## Hg3Zn3Se2S2Te2 [Cm]
r2SCAN results
formation enthalpy: -0.45 eV atom⁻¹

## Fe3Co4Ge2 [P-3m1]
r2SCAN results
formation enthalpy: -0.17 eV atom⁻¹

## Co4CuGa5 [P4/mmm]
PET-OMat-S (machine-learned potential) results
formation enthalpy: -0.21 eV atom⁻¹

## Ba5Bi2O2 [C2/m]
PBEsol results
formation enthalpy: -1.68 eV atom⁻¹

## Ga2AlAs3 [Cc]
r2SCAN results
formation enthalpy: -0.50 eV atom⁻¹

## CoB [Pnma]
RPA@r2SCAN results
formation enthalpy: -0.24 eV atom⁻¹

## Ag2VPO6 [C2/m]
r2SCAN results
remark: doubtful: it includes the strain energy of another functional's geometry
formation enthalpy: -1.85 eV atom⁻¹

## BaSr3In2Ga2O10 [P1]
rMS-RPBEl results
remark: doubtful: it includes the strain energy of another functional's geometry
formation enthalpy: -2.09 eV atom⁻¹